{"compound": "Ba2AgAuIn", "space_group": "#47", "method": "TPSS", "density of states N(E) averaged over approximately EF ± 0.4 eV [states/eV per atom]": 0.620}
{"compound": "Hf3Ta2WN6", "space_group": "P3m1", "system": "+3% uniaxial strain along [11-20]", "method": "WC", "density of states N(E) averaged over approximately EF ± 0.4 eV [states/eV per atom]": 0.340}
{"compound": "Y6Cu2ZnAg3", "space_group": "I4mm", "method": "r²SCAN", "density of states N(E) averaged over approximately EF ± 0.4 eV [states/eV per atom]": 0.692, "Voigt–Reuss–Hill shear modulus [GPa]": 30.26, "VRH Young's modulus [GPa]": 79.56, "single-crystal elastic constant C11 [GPa]": 115.3, "single-crystal elastic constant C12 [GPa]": 43.43, "single-crystal elastic constant C13 [GPa]": 55.29}
{"compound": "Zr3PdSi3", "space_group": "#12", "method": "GGA-PBEsol", "density of states N(E) averaged over approximately EF ± 0.4 eV [states/eV per atom]": 0.452}
{"compound": "PtPd2Cu9", "space_group": "#123", "system": "-3% [100] uniaxial strain, lateral dimensions fixed", "method": "r²SCAN", "density of states N(E) averaged over approximately EF ± 0.4 eV [states/eV per atom]": 0.381, "uniaxial stress (+ tensile, − compressive) [GPa]": -6.826}
{"compound": "TaRuCu3Pt", "space_group": "#8", "system": "Cm ordering, 42% unlike pairs", "method": "r²SCAN", "density of states N(E) averaged over approximately EF ± 0.4 eV [states/eV per atom]": 0.670, "relative energy vs. R3m ordering [meV/atom]": 0.544}
{"compound": "Ni2Si3Ge", "space_group": "Pn-3m", "method": "GGA-PBEsol", "density of states N(E) averaged over approximately EF ± 0.4 eV [states/eV per atom]": 0.274}
{"compound": "Y3Au4As4", "space_group": "#71", "method": "vdW-DF3-opt2", "density of states N(E) averaged over approximately EF ± 0.4 eV [states/eV per atom]": 0.416}
{"compound": "PtSn2Nb2S10", "space_group": "P-3m1", "system": "at 6 GPa", "method": "rev-vdW-DF2", "density of states N(E) averaged over approximately EF ± 0.4 eV [states/eV per atom]": 0.287}
{"compound": "IrAlO4", "space_group": "I41md", "system": "+2% uniaxial strain along [110], other dimensions held", "method": "GGA-PBEsol", "density of states N(E) averaged over approximately EF ± 0.4 eV [states/eV per atom]": 0.357, "total energy per atom referenced to zero strain [meV/atom]": 3.605, "uniaxial stress (+ tensile, − compressive) [GPa]": 6.394}
{"compound": "TaNb2Ni2Al7", "space_group": "Cm", "system": "at 16 GPa", "method": "LDA+SOC", "density of states N(E) averaged over approximately EF ± 0.4 eV [states/eV per atom]": 0.556}
{"compound": "ScICl", "space_group": "#1", "system": "-1.5% (001) biaxial strain", "method": "LDA", "remark": "doubtful: the average over energy may be far from the value at the Fermi level itself, and can even change the other way", "density of states N(E) averaged over approximately EF ± 0.4 eV [states/eV per atom]": 0.696}